Compound & Symmetry & System & Theory & Remark & Result \\
\hline
tantalum monocarbide (TaC) & Fm-3m, No. 225 & H at an interstitial site (H_i), most favorable position, H 1-fold coordinated by C, with respect to H in gaseous H2 & r2SCAN+rVV10 on rescaled r2SCAN geometries & not checked against measurements & heat of solution without zero-point correction 2.14 eV; ΔE_sol (with r2SCAN ZPE correction) 2.30 eV \\
metallic rhodium (Rh) & Fm-3m, No. 225 & P at an interstitial site (P_i), most favorable position, P 6-fold coordinated by Rh, with respect to P in gaseous P2 & RPBE on rescaled r2SCAN geometries & not checked against measurements & heat of solution without zero-point correction -0.15 eV; ΔE_sol (with r2SCAN ZPE correction) -0.09 eV \\
additional aluminum atom in the amorphous Al3O3N matrix & - & charge q = +3, E_F − E_VBM = E_g/2, mean of the per-cell minimum-energy sites & DD-PBE0 on r2SCAN geometries & not checked against measurements; a learned potential made the glass; the glass settled further in some cells & solution energy relative to a free aluminum atom -4.96 eV \\
tantalum disilicide (TaSi2) & P6_222, No. 180 & W at an interstitial site (W_i) & optB86b-vdW on r2SCAN geometries & not checked against measurements & E_sol(W) vs. bulk W 5.37 eV \\
low-density amorphous SiO2 network & - & one HF molecule, lowest-energy site in one cell, centered 2.49 Å from the nearest atom of the pristine glass, shortest contact H–O 1.59 Å & r2SCAN+rVV10 & not checked against measurements; the glass is a bond-switching model & solution energy E_sol (gas-phase reference, negative = bound) -0.58 eV; ΔZPE of dissolution 0.08 eV \\
additional hafnium atom in the amorphous Ta36Si14N50 matrix & - & starting positions at the largest voids, after relaxation, mean over sites & r2SCAN & not checked against measurements; a learned potential made the glass; the glass settled further at some sites & incorporation energy with respect to bulk Hf -2.09 eV \\
an extra Ag atom in amorphous Ta4N5 & - & relaxed from the largest voids, mean over sites & r2SCAN & not checked against measurements; a learned potential made the glass; the glass settled further at some sites & incorporation energy with respect to bulk Ag 1.29 eV \\
Al3Sc & Pm-3m & interstitial I, most stable site, I takes a site of Al and pushes that atom out, I next to 10 Al and 4 Sc, host Al displaced off the lattice sites, I taken from HI with release of H2 & r2SCAN+rVV10 on rescaled r2SCAN geometries & not checked against measurements; the small cell strains the interstitial, raising its energy & heat of solution without zero-point correction 5.42 eV; ΔE_sol (with r2SCAN ZPE correction) 5.43 eV \\
copper dialuminide (CuAl2) & I4/mcm, No. 140 & I at an interstitial site (I_i), minimum-energy I site, neighbors: 8 Al and 4 Cu, Al dislodged from host lattice sites, HI precursor giving off H2 & r2SCAN & not checked against measurements; the small cell strains the interstitial, raising its energy & heat of solution without zero-point correction 4.66 eV; ZPE-corrected solution energy 4.68 eV \\
titanium trialuminide (TiAl3) & I4/mmm, No. 139 & boron trapped by the titanium vacancy, B next to 5 Al and 3 Ti, host Al displaced off the lattice sites, including the vacancy's formation, B taken from α-rhombohedral B, removed Ti referred to the pure element & PBEsol on rescaled r2SCAN geometries & not checked against measurements; a site further from the vacancy may bind it more & heat of solution without zero-point correction 3.32 eV \\
Ru dissolved interstitially in low-k organosilicate glass (SiCOH) with two CH3 groups for every three Si & - & charge q = +1, E_F − E_VBM = E_g/2, mean of the per-cell minimum-energy sites & r2SCAN & not checked against measurements; the glass is a bond-switching model & incorporation energy with respect to bulk Ru 4.92 eV; solution energy relative to a free ruthenium atom -1.35 eV \\
an extra Si atom in amorphous W2C & - & relaxed from the largest voids, mean over sites & RPBE on r2SCAN geometries & not checked against measurements; a learned potential made the glass; the glass settled further at some sites & incorporation energy with respect to bulk Si 0.35 eV \\
niobium diboride (NbB2) & P6/mmm, No. 191 & Nb-site Ru (Ru_Nb) & PBEsol on r2SCAN geometries & not checked against measurements & Ru impurity formation energy, referenced to bulk Ru and bulk Nb 2.60 eV \\
HfSiO4 in non-crystalline form & - & one Ar atom, lowest-energy site in one cell, centered 2.76 Å from the nearest atom of the pristine glass, shortest contact Ar–O 2.81 Å & r2SCAN+rVV10 & not checked against measurements; a learned potential made the glass & solution energy E_sol (gas-phase reference, negative = bound) -0.02 eV; ΔZPE of dissolution 0.02 eV \\
extra Mo atom in amorphous SiO2 with one OH group per six Si & - & charge q = +1, E_F − E_VBM = E_g/2, mean of the per-cell minimum-energy sites & HSE06 on r2SCAN geometries & not checked against measurements; the glass is a bond-switching model; the glass settled further in some cells & solution energy relative to a free molybdenum atom -2.83 eV \\
Al2SiO5 in non-crystalline form & - & one Ar atom, lowest-energy site in one cell, centered 2.48 Å from the nearest atom of the pristine glass, shortest contact Ar–O 2.80 Å & PBE0-D3(BJ) on r2SCAN+rVV10 geometries & not checked against measurements; a learned potential made the glass; bonds of the glass change; counted from a lower form of the glass & solution energy E_sol (gas-phase reference, negative = bound) 0.68 eV \\
BPSG oxide with atomic ratios B/Si = 3/14 and P/Si = 2/14 (simulation cell Si28B6P4O75) & - & one triplet O2 molecule, energetically preferred site in one glass model, centered 2.84 Å from the nearest atom of the unperturbed network, closest approach O–O at 2.87 Å & rev-vdW-DF2 on r2SCAN+rVV10 geometries & not checked against measurements; the glass is a bond-switching model; the search can miss sites where the gas takes an electron or reacts & solution energy E_sol (gas-phase reference, negative = bound) -0.20 eV \\
additional ruthenium atom in the amorphous GeSe2 matrix & - & charge q = +1, E_F − E_VBM = E_g/2, mean of the per-cell minimum-energy sites & HSE06 on r2SCAN geometries & not checked against measurements; a learned potential made the glass; the guest binds to a flaw of the glass in some cells; an electronic state is unsure & solution energy relative to a free ruthenium atom -5.64 eV \\
amorphous hydrogenated silicon carbide (a-SiC:H) containing 42 at.% hydrogen (Si40C44H60 model) & - & one HCl molecule, energetically preferred site in one glass model, centered 2.44 Å from the nearest atom of the unperturbed network, closest approach H–H at 1.39 Å & r2SCAN+rVV10 & not checked against measurements; the glass is a bond-switching model; for the intact gas, which may also react with the glass & solution energy E_sol (gas-phase reference, negative = bound) -0.31 eV; ΔZPE of dissolution 0.04 eV \\
tungsten (W) & Im-3m, No. 229 & H bound to a monovacancy, H coordinated by 5 W, vacancy formation energy included, H referenced to gas-phase H2 & RPBE on rescaled r2SCAN geometries & not checked against measurements & heat of solution without zero-point correction 3.08 eV \\
additional bismuth atom in the amorphous Si3N4 matrix & - & charge q = +3, E_F − E_VBM = E_g/2, mean of the per-cell minimum-energy sites & r2SCAN+rVV10 on r2SCAN geometries & not checked against measurements; a learned potential made the glass; the guest binds to a flaw of the glass in some cells & incorporation energy with respect to bulk Bi 4.73 eV; solution energy relative to a free bismuth atom 2.19 eV \\
hydrogenated amorphous silicon, with 10% H (modelled as H12Si108) & - & one NO molecule, at one cell's lowest site, centred 2.53 Å from the nearest atom of the undisturbed glass, closest contact N to Si 2.02 Å & r2SCAN+rVV10 & not checked against measurements; a learned potential made the glass; the search can miss sites where the gas takes an electron or reacts; for the intact gas, which may also react with the glass; the gas is partly an ion, which semilocal DFT favours & solution energy E_sol (gas-phase reference, negative = bound) -0.24 eV; ΔZPE of dissolution 0.03 eV \\
additional cobalt atom in the amorphous CaMgSi2O6 matrix & - & charge q = +2, E_F − E_VBM = E_g/2, mean of the per-cell minimum-energy sites & DD-PBE0 on r2SCAN geometries & not checked against measurements; a learned potential made the glass & solution energy relative to a free cobalt atom -4.17 eV \\
amorphous silicon oxycarbide with 9% C and no H (modelled as Si42C10O64) & - & one CO2 molecule, at one cell's lowest site, centred 2.9 Å from the nearest atom of the undisturbed glass, closest contact C to O 2.90 Å & r2SCAN+rVV10 & not checked against measurements; the glass is a bond-switching model; for the intact gas, which may also react with the glass & solution energy E_sol (gas-phase reference, negative = bound) -0.55 eV; ΔZPE of dissolution 0.02 eV \\
an extra Zn atom in amorphous Si4O5N2 & - & charge +2, Fermi level at mid-gap, mean over cells' lowest sites & r2SCAN+rVV10 on r2SCAN geometries & not checked against measurements; a learned potential made the glass & incorporation energy with respect to bulk Zn 2.14 eV; solution energy relative to a free zinc atom 0.45 eV \\
an extra W atom in amorphous Ti47N33O20 & - & relaxed from the largest voids, mean over sites & PBEsol on r2SCAN geometries & not checked against measurements; a learned potential made the glass & incorporation energy with respect to bulk W 1.91 eV \\
trinickel aluminide (Ni3Al) & Pm-3m, No. 221 & B at an interstitial site (B_i), preferred site, B with 6 Ni nearest neighbors, B2H6 as B source and H2 as by-product & r2SCAN+rVV10 on rescaled r2SCAN geometries & not checked against measurements; run without spin, though r2SCAN would give the crystal moments & heat of solution without zero-point correction -0.80 eV; ΔE_sol (with r2SCAN ZPE correction) -1.11 eV \\
fluorosilicate glass (SiOF) with 7 atomic percent fluorine (model composition Si36F8O68) & - & one H2O molecule, lowest-energy site in one cell, centered 2.63 Å from the nearest atom of the pristine glass, shortest contact H–O 2.01 Å & r2SCAN+rVV10 & not checked against measurements; the glass is a bond-switching model & solution energy E_sol (gas-phase reference, negative = bound) -0.57 eV; ΔZPE of dissolution 0.08 eV \\
additional iridium atom in the amorphous HfSiO4 matrix & - & charge state 0, averaged over the lowest-energy site in each cell & r2SCAN+rVV10 on r2SCAN geometries & not checked against measurements; a learned potential made the glass & incorporation energy with respect to bulk Ir 3.58 eV; solution energy relative to a free iridium atom -3.99 eV \\
Ti2AlC & P63/mmc & Mo on Ti's site & optB86b-vdW on r2SCAN geometries & not checked against measurements & Mo impurity formation energy, referenced to bulk Mo and bulk Ti 0.62 eV \\
methylated silica glass (SiCOH) with three Si atoms per methyl group (simulation cell Si30C10O55H30) & - & one Ne atom, lowest-energy site in one cell, centered 2.57 Å from the nearest atom of the pristine glass, shortest contact Ne–H 2.65 Å & r2SCAN+rVV10 & not checked against measurements; the glass is a bond-switching model & solution energy E_sol (gas-phase reference, negative = bound) -0.14 eV; ΔZPE of dissolution 0.01 eV \\
TiB2 & P6/mmm & Cu on B's site & optB86b-vdW on r2SCAN geometries & not checked against measurements; may not be converged with the cell's size & Cu impurity formation energy, referenced to bulk Cu and bulk B 3.61 eV \\